Simulation summary

At the DFT (PBEsol) level, CaCo4O8 in R-3m (+2% uniaxial deformation along [0001]) shows a mean transverse strain of -0.208 %.

At the DFT (PBE) level, Ru2Co2NiSi10 in R3m (-1.5% uniaxial strain along [0001]) shows a mean transverse strain of 0.478 %.